At the harmonic transition-state theory on RPBE//rev-vdW-DF2 level, the reaction Ti(N(CH3)2)(Cp)* → Ti(Cp)* + N(CH3)2* on Si-terminated TiSi(210) (axes b < c < a) shows a log10 of the forward rate constant in s⁻¹ (200 °C) of 5.6, a log10 of the forward rate constant in s⁻¹ (300 °C) of 7.1, a log10 of the forward rate constant in s⁻¹ (400 °C) of 8.2 and a log10 of the backward rate constant in s⁻¹ (300 °C, per site at unit coverages) of 12.0.